Calculated properties

- a single Ni adatom on Zr(0001): DFT-PBEsol (remark: the adatom is metastable, as it's lower once it enters or rearranges the surface) distance to the nearest Zr atom (at its lowest site) 2.49 Å, height above the clean surface's outermost atom (at its lowest site) 1.67 Å, magnitude of its Hirshfeld spin moment (at its lowest site) 0.00 μB